{"formula": "Pt3 Se8 Sn1", "sg": "C2/m", "case": "neutral platinum interstitial, 24-atom supercell, referenced to the pure elements", "xc": "rVV10", "remark": "doubtful: it relaxed to a cell whose proportions differ from the given one's by over 8%", "formation energy E_f [eV]": 1.15}